Calculated properties

| compound | space group | case | expt. | method | remark | result |
|---|---|---|---|---|---|---|
| A15 Ta3Si | Pm-3n | - | band gap = 0 eV (A15, a metal, no gap) | GGA-PBEsol | - | computed band gap 0.0 eV |
| (1 0 0) orthorhombic BiF3 surface | - | 16.3 Å thick | - | AM05 | doubtful: it includes the strain energy of another functional's geometry | specific surface energy 0.8 J m⁻² |
| cubic BaFeO3 | Pm-3m | - | - | DFT-LDA | - | DOS near E_F (about ±0.4 eV) 0.278 states/eV per atom; spin polarization ratio near the Fermi energy -22.85 %; maximum atom-resolved spin moment 2.823 Bohr magnetons |
| SrNi2Zn3 | P6/mmm | point defect Co_Ni, substitution level 1/12 | - | PBEsol+DMFT | - | largest local d moment surviving at long times in the paramagnet 0.372 Bohr magnetons; maximum equal-time d-shell moment 1.351 Bohr magnetons |
| Gd3InO6 | R-3 | point defect Sn_In (site 2 of 2), substitution level 1/4 | - | r2SCAN meta-GGA | - | cell spin magnetic moment 85 Bohr magnetons; maximum atom-resolved spin moment 6.918 Bohr magnetons |
| VMo6 | R-3m | - | - | GGA-PBEsol | - | DOS near E_F (about ±0.4 eV) 0.560 states/eV per atom |
| VTaO4 | C2/m | neutral point defect Va_Ta, 36-atom host supercell | - | r2SCAN meta-GGA | - | mean radial shift ⟨Δr⟩ of the defect's first neighbours (negative if inward) 0.205 Å; maximum atomic displacement in the host lattice 0.354 Å |
| UO2F2 | - | point defect Se_F in a sheet, substitution level 1/14 | - | r2SCAN meta-GGA | - | substitution energy E_sub 5.9 eV |
| Pt8Cu3Ag | P-4m2 | - | - | EAM (force field) | doubtful: the cell and its end members may not have kept one structure | mixing energy relative to Pt2Ag and Pt2Cu in the Fd-3m structure 3.639 meV/atom |
| HfTi3Pd2 | P4mm | - | - | SevenNet-l3i5 (machine-learned potential) | - | bulk modulus B 144 GPa |
| Ge2N2O | Cm | - | - | DFT-LDA | - | computed largest gap near E_F 2.892 eV; computed occupied-unoccupied gap 2.892 eV |
| Ge2ZnO2BrCl | P-1 | - | - | GAM | doubtful: it includes the strain energy of another functional's geometry | E_f -1.0 eV atom⁻¹ |
| (11-20) BaTlAs surface | P3m1 | 4.6 Å thick | - | r2SCAN meta-GGA | - | mean nearest-neighbour distance 3.109 Å; extent of the slab's atomic coordinates along the surface normal 4.227 Å; shortest interatomic distance 2.915 Å |
| Ca3Au9Sn2 | C2/m | - | - | GGA-PBEsol | - | DOS near E_F (about ±0.4 eV) 0.380 states/eV per atom |
| (1 0 0) Cu3Ge surface | I4/mmm | 14.7 Å thick | - | HSE06 hybrid DFT | doubtful | DOS near E_F (about ±0.2 eV) 0.317 states/eV per atom |
| Na2PdCl6 | R-3 | atomically thin sheet, 4-layer | - | TASK | - | CBM depth below vacuum 6.1 eV |